Computed values

Ca2MgSi2O7 (P-421m) (temperature: 1600) was studied in PET-MAD, where its difference between the largest and the smallest expansion along the cell's axes, from 300 K to 1600 K, in dynamics under a universal potential equals 1.7 10⁻⁶/K.